Simulation summary

CaNiCu [Imma] | MS-PBEl | DOS within ~0.2 eV of E_F: 0.349 states/eV per atom
NbWMoC3 [Amm2] | hybrid DFT (HSE06) | DOS within ~0.2 eV of E_F: 0.399 states/eV per atom
MoSi2-type Ti2Pd [I4/mmm] | hybrid DFT (HSE06) | DOS within ~0.2 eV of E_F: 0.423 states/eV per atom | average electron speed at the Fermi level: 6.115 10⁵ m/s
MgCrF6 [R-3, #148] | vdW-DF-cx | DOS within ~0.2 eV of E_F: 0.859 states/eV per atom | spin polarisation in the vicinity of the Fermi level: 100 % | maximum site-projected spin moment: 1.817 μB
Ti4In2CO [P-3m1] | HISS | DOS within ~0.2 eV of E_F: 0.305 states/eV per atom
KRbAuBr3F [Pm, #6] | hybrid DFT (HSE06) | DOS within ~0.2 eV of E_F: 0.387 states/eV per atom | Voigt–Reuss–Hill shear modulus: 6.04 GPa | E_VRH: 15.60 GPa | Poisson's ratio (Voigt–Reuss–Hill average): 0.291 | longitudinal sound velocity v_l (polycrystalline): 2.159 km/s | transverse wave speed c_T in a polycrystalline solid: 1.172 km/s
Zr4AlAsN2 [P-6m2], on the lattice of Ti4AlAsN2 | SCAN | DOS within ~0.2 eV of E_F: 0.294 states/eV per atom
LaZn3 [Pmmn], on the lattice of LaAl3 | SOGGA | DOS within ~0.2 eV of E_F: 0.846 states/eV per atom
NiHfN2 [I4_1/amd, #141] | hybrid DFT (HSE06) (remark: not the ground state; doubtful) | DOS within ~0.2 eV of E_F: 0.177 states/eV per atom
Sr2Au3Si [R-3m, #166] | DFT-PBEsol | DOS within ~0.2 eV of E_F: 0.371 states/eV per atom | Voigt–Reuss–Hill shear modulus: 31.49 GPa | E_VRH: 83.47 GPa | C11: 125.4 GPa | C12: 57.58 GPa | C13: 57.44 GPa
BaAg2Si2 [I4/mmm, #139] | WC | DOS within ~0.2 eV of E_F: 0.370 states/eV per atom
W4GaC2As [P-6m2, #187] | DFT (LDA) | DOS within ~0.2 eV of E_F: 0.537 states/eV per atom
Ga2NAs [P3m1, #156], -1% biaxial strain in the (0001) plane | SCAN | DOS within ~0.2 eV of E_F: 0.121 states/eV per atom | energy difference ΔE with respect to the unstrained lattice: 2.028 meV per atom | average in-plane stress (tensile positive): -2.390 GPa
NbMoSSe3 [P3m1, #156] | DFT (LDA) | DOS within ~0.2 eV of E_F: 0.470 states/eV per atom
ZrNbAl4 [F-43m, #216], -0.5% biaxial strain in the (001) plane | DFT (r2SCAN) | DOS within ~0.2 eV of E_F: 0.357 states/eV per atom | energy difference ΔE with respect to the unstrained lattice: 0.821 meV per atom | average in-plane stress (tensile positive): -1.600 GPa
ScAu5 [F-43m, #216] | DFT-PBEsol | DOS within ~0.2 eV of E_F: 0.549 states/eV per atom | Voigt–Reuss–Hill shear modulus: 38.98 GPa | E_VRH: 107.6 GPa | C11: 189.2 GPa | C12: 130.5 GPa | C44: 47.14 GPa
Y4NS3 [I4/mmm] | BEEF-vdW | DOS within ~0.2 eV of E_F: 0.376 states/eV per atom
BaNiBr6 [R-3m, #166] | DFT (LDA) | DOS within ~0.2 eV of E_F: 0.382 states/eV per atom
ruthenium monoboride (RuB) [P-6m2, #187], +2.4% biaxial strain in the (11-20) plane | hybrid DFT (HSE06) | DOS within ~0.2 eV of E_F: 0.209 states/eV per atom | average electron speed at the Fermi level: 8.469 10⁵ m/s | energy difference ΔE with respect to the unstrained lattice: 25.92 meV per atom | average in-plane stress (tensile positive): 17.03 GPa
TaV2CN2 [Cm, #8] | DFT (LDA) | DOS within ~0.2 eV of E_F: 0.611 states/eV per atom
NiAsTe [Pmn21], on the lattice of NiAsSe | r²SCAN+rVV10 | DOS within ~0.2 eV of E_F: 0.450 states/eV per atom
LaPt4Zn [Cmmm, #65] | DFT-PBEsol | DOS within ~0.2 eV of E_F: 0.418 states/eV per atom | Voigt–Reuss–Hill shear modulus: 61.90 GPa | E_VRH: 166.2 GPa | Poisson's ratio (Voigt–Reuss–Hill average): 0.343 | longitudinal sound velocity v_l (polycrystalline): 4.121 km/s | transverse wave speed c_T in a polycrystalline solid: 2.016 km/s
Sn2AsS [R-3m, #166], -3.6% uniaxial strain along [11-20] | hybrid DFT (HSE06) | DOS within ~0.2 eV of E_F: 0.396 states/eV per atom | average electron speed at the Fermi level: 7.811 10⁵ m/s | uniaxial tensile stress (negative in compression): -1.813 GPa
SiGe8C [R3m, #160] | DFT (LDA) | DOS within ~0.2 eV of E_F: 0.071 states/eV per atom